First-principles data

Q: What does r²SCAN give for the (001) surface of MgIrGe (P4/nmm) (12.3 Å film)?
A: The work function Φ is 3.27 eV.

Q: What does HSE06 give for RuIr2Cu2Al4 (100) (I-4m2) (8.1 Å slab)?
A: The work function Φ is 3.94 eV.

Task: estimate the rVV10 result for Ti3TaIn2 (110) (P4/mmm) (9.3 Å slab).
Answer: work function Φ 4.60 eV

Q: What does r²SCAN give for ZrPdIn2 (001) (Cmcm) (13.9 Å slab)?
A: The work function Φ is 4.16 eV.

Task: estimate the PBEsol result for SrCoTeO5 (110) (C2/c) (10.4 Å slab).
Answer: work function Φ 3.91 eV

Task: estimate the HISS result for Zr6Ru5Pd (001) (Immm) (13.8 Å slab).
Answer: work function Φ 4.17 eV

Task: estimate the PBEsol result for a thin (100)-oriented layer of TiIrAu (~13 Å thick, indexed on the ordered crystal's axes, outermost Au replaced by Pt).
Answer: work function Φ 4.85 eV

Q: What does r²SCAN give for NbRh (001) (Pmma) (4.8 Å slab)?
A: The work function Φ is 4.27 eV.

Task: estimate the BEEF-vdW result for Fe5As (010) (Cmmm) (11.8 Å slab).
Answer: work function Φ 5.19 eV

Q: What does r2SCAN+SOC give for the (110) surface of Ta2Mo3 (P4/mmm) (4.5 Å film)?
A: The work function Φ is 4.56 eV.

Q: What does PBEsol give for a thin (10-10)-oriented layer of MgNi2In (~11 Å thick, indexed on the ordered crystal's axes, outermost In replaced by Ga)?
A: The work function Φ is 4.55 eV.

Q: What does r²SCAN give for CaPd2PAs (100) (I4mm) (8.4 Å slab)?
A: The work function Φ is 4.07 eV.

Task: estimate the PBEsol result for Ru3Co2Ni2 (0001) (R-3m) (14.3 Å slab).
Answer: work function Φ 4.91 eV

Q: What does r²SCAN give for Ta4Rh5In (110) (P4/mmm) (8.1 Å slab)?
A: The work function Φ is 4.51 eV.

Q: What does BEEF-vdW give for Rh3Cu (11-20) (R-3m) (8.0 Å slab)?
A: The work function Φ is 4.65 eV.

Task: estimate the PBEsol result for the (010) surface of Y6RhZn5 (Cmmm) (14.8 Å film).
Answer: work function Φ 3.52 eV

Task: estimate the HSE06 result for PtPd5 (100) (C2/m) (6.7 Å slab).
Answer: work function Φ 5.48 eV

Q: What does r2SCAN+SOC give for LaAu2Ag2 (100) (I4/mmm) (6.0 Å slab)?
A: The work function Φ is 3.54 eV.

Q: What does vdW-DF-cx give for a (001) film of ZrWSi (about 8 Å thick (on the ordered crystal's own axes), with Ti for the outermost Zr)?
A: The work function Φ is 4.25 eV.

Task: estimate the PBEsol result for the (11-20) surface of MgAu2ZnAl (P3m1) (6.7 Å film) (remark: doubtful).
Answer: work function Φ 4.34 eV

Q: What does HSE06 give for the (11-20) surface of Ti2PdN (R-3m) (7.3 Å film)?
A: The work function Φ is 3.42 eV.

Task: estimate the PBEsol result for a thin (100)-oriented layer of FeRh2Ge (~8 Å thick, indexed on the ordered crystal's axes, outermost Fe replaced by Co).
Answer: work function Φ 4.73 eV

Task: estimate the SG4 result for a (110) film of Ca4ZrPd5 (about 10 Å thick ({110} on the underlying cubic axes), with La for the outermost Ca).
Answer: work function Φ 2.79 eV

Q: What does r²SCAN give for W2Mo8Cr (100) (C2/m) (7.6 Å slab)?
A: The work function Φ is 4.25 eV.

Task: estimate the r²SCAN result for the (10-10) surface of Co2In3 (P-3m1) (11.3 Å film).
Answer: work function Φ 4.27 eV

Task: estimate the PBEsol result for the (001) surface of Ag2ClF2 (Fddd) (4.7 Å film).
Answer: work function Φ 6.48 eV

Q: What does HSE06 give for the (010) surface of LaRuSi2 (P21/m) (4.1 Å film)?
A: The work function Φ is 3.39 eV.

Task: estimate the AM05 result for a (001) film of ScVSb (about 13 Å thick (on the ordered crystal's own axes), with Hf for the outermost Sc).
Answer: work function Φ 3.84 eV

Task: estimate the PBEsol result for a (110) film of Mg2Sc3Ni2 (about 11 Å thick (on the ordered crystal's own axes), with In for the outermost Mg).
Answer: work function Φ 3.97 eV

Task: estimate the HSE06 result for MnPd4 (110) (I4/m) (4.3 Å slab) (remark: not the ground state).
Answer: work function Φ 4.57 eV

Task: estimate the PBEsol result for Ti2Mo3Si3 (100) (Ibam) (9.6 Å slab).
Answer: work function Φ 3.99 eV

Q: What does HSE06 give for Sc3PtZn3Si2 (10-10) (P-62m) (5.6 Å slab) (remark: doubtful)?
A: The work function Φ is 3.50 eV.